crystal & case & method & remark & areal density of Pb(film)–Pt(electrode) contacts [per nm²] & shortest Pb(film)–Pt(electrode) distance [Å] & avg. contact length, film Pb to electrode Pt [Å] \\
\hline
a shorted capacitor of tetragonal (P4mm) PbZr0.5Ti0.5O3 (001) between Pt(001) electrodes & 17 cation planes thick, ending in PbO, ordered alloy, fcc Pt strained to fit the film, abrupt single-domain model, at the interface that the polarization points toward & r²SCAN+rVV10 & not checked against measurements & 6.3 & 2.63 & 2.63 \\
tetragonal (P4mm) PbTiO$_3$(001) sandwiched between short-circuited Pt(001) electrodes & 17 cation planes thick, ending in PbO, fcc Pt strained to fit the film, abrupt single-domain model, at the interface that the polarization points toward & r²SCAN+rVV10 & not checked against measurements & 6.6 & 2.66 & 2.66 \\